Compound; Space group; System; Method; Remark; Result
Hf2PdCu2; P4/mbm; (101) surface plane, thickness t = 12.3 Å; DFT-PBEsol; -; electronic density of states near the Fermi level (within about 0.2 eV) 0.830 states/eV per atom
Hf3RuZn2; -; (110) slab, around 9 angstroms thick, outermost ruthenium swapped out for cobalt; DFT-r2SCAN; -; electronic density of states near the Fermi level (within about 0.2 eV) 0.671 states/eV per atom
La2RhAl4Ge2; I4/mmm; (100) surface plane, thickness t = 8.5 Å; N12; -; electronic density of states near the Fermi level (within about 0.2 eV) 0.610 states/eV per atom
Y6Sb5Se; C2/m; (010) surface, 12.8 Å film; DFT-r2SCAN; -; electronic density of states near the Fermi level (within about 0.2 eV) 0.286 states/eV per atom
BaRu2O6; P-31m; (11-20) surface plane, thickness t = 10.6 Å; v2-sregTM; -; electronic density of states near the Fermi level (within about 0.2 eV) 0.513 states/eV per atom
ZnAl; P4/nmm; (100) surface plane, thickness t = 9.8 Å; DFT-PBEsol; doubtful; electronic density of states near the Fermi level (within about 0.2 eV) 0.300 states/eV per atom
IrPd2Te6; P-31m; (10-10) surface plane, thickness t = 18.5 Å; vdW-DF2; -; electronic density of states near the Fermi level (within about 0.2 eV) 0.509 states/eV per atom
Nb8Ir; I4/mmm; (110) surface plane, thickness t = 20.5 Å; DFT-PBEsol; -; electronic density of states near the Fermi level (within about 0.2 eV) 0.826 states/eV per atom
ScHfCuGa; F-43m; (110) surface plane, thickness t = 9.2 Å; DFT-PBEsol; -; "electronic density of states near the Fermi level (within about 0.2 eV) 0.920 states/eV per atom; largest single-site spin moment (m_max) 0.000 μ_B"
HgSnBi2; Fm-3m; (110) surface plane, thickness t = 5.4 Å; DFT-PBEsol; doubtful; electronic density of states near the Fermi level (within about 0.2 eV) 0.330 states/eV per atom
V4Mo5; I4/mmm; -; optB86b-vdW; -; electronic density of states near the Fermi level (within about 0.2 eV) 0.655 states/eV per atom
Ca3Pd2Ag; P4/mmm; (110) surface plane, thickness t = 5.0 Å; BEEF-vdW; -; electronic density of states near the Fermi level (within about 0.2 eV) 0.437 states/eV per atom
Pt7Au2; P-31m; -; DFT-r2SCAN; -; electronic density of states near the Fermi level (within about 0.2 eV) 1.262 states/eV per atom
Ag2SnSe3; Imm2; -; DFT-PBEsol; -; electronic density of states near the Fermi level (within about 0.2 eV) 0.122 states/eV per atom
CeCoGe3; I4mm; (100) surface plane, thickness t = 10.6 Å; DFT-r2SCAN; doubtful; electronic density of states near the Fermi level (within about 0.2 eV) 1.104 states/eV per atom
LaSc5Zn4; P4/mmm; (101) surface plane, thickness t = 9.8 Å; DFT-r2SCAN; -; electronic density of states near the Fermi level (within about 0.2 eV) 1.064 states/eV per atom
Ni3Au2In2; R-3m; (0001) surface plane, thickness t = 6.7 Å; rMS-RPBEl; doubtful; electronic density of states near the Fermi level (within about 0.2 eV) 0.568 states/eV per atom
CeC2; -; (110) slab, around 10 angstroms thick, outermost cerium swapped out for lanthanum; DFT-HSE06; -; electronic density of states near the Fermi level (within about 0.2 eV) 0.355 states/eV per atom
BaRuZnP; P4/nmm; (100) surface plane, thickness t = 4.0 Å; DFT-PBEsol; -; electronic density of states near the Fermi level (within about 0.2 eV) 1.084 states/eV per atom
LaNb2Al4; I4/mmm; (100) surface plane, thickness t = 14.0 Å; r²SCAN+SOC; -; electronic density of states near the Fermi level (within about 0.2 eV) 0.655 states/eV per atom
NbRu3Ge2; P4/mmm; (101) surface plane, thickness t = 11.4 Å; optB88-vdW; -; electronic density of states near the Fermi level (within about 0.2 eV) 0.613 states/eV per atom
ScMoC2; -; (11-20) slab, ca. 8 Å thick, in the ordered crystal's own setting, outermost Sc sites occupied by Hf; DFT-r2SCAN; -; "electronic density of states near the Fermi level (within about 0.2 eV) 0.377 states/eV per atom; degree of spin polarisation around EF 33.45 %; largest single-site spin moment (m_max) 0.839 μ_B"
Y2RhGa3; -; (10-10) film, about 14 Å thick (on the ordered crystal's own axes); DFT-PBEsol; -; electronic density of states near the Fermi level (within about 0.2 eV) 0.499 states/eV per atom
MgLa2P2; -; (100) slab, ca. 12 Å thick, in the ordered crystal's own setting, outermost La sites occupied by Sc; DFT-PBEsol; -; electronic density of states near the Fermi level (within about 0.2 eV) 0.566 states/eV per atom